Calculated properties

| crystal | case | theory | remark | infrared intensity per cell for polarization perpendicular to the surface [km/mol] |
|---|---|---|---|---|
| amorphous SiO2 surface with 4.1 OH groups per nm² | band of the torsion of OH bonded to Si (one mode per cell) at the reacting site after the step O-H* + Si(nPr)(OMe)3 → O-Si(nPr)(OMe)2* + MeOH, 1.5 nm² surface cell | r²SCAN+rVV10 | not checked against measurements; one small patch, and a learned potential made the glass; the product may have lower forms; less sure, as it couples to atoms that were held | 0.0 |
| p(2×2) buckled-dimer reconstruction of clean Si(100) | band of the symmetric C-H stretch of CH3 bonded to Si (3 modes per cell) at the reacting site after the step SiMe3(NMe2) → SiMe3* + NMe2*, 1.2 nm² surface cell | rev-vdW-DF2 | not checked against measurements; the product may have lower forms | 5.2 |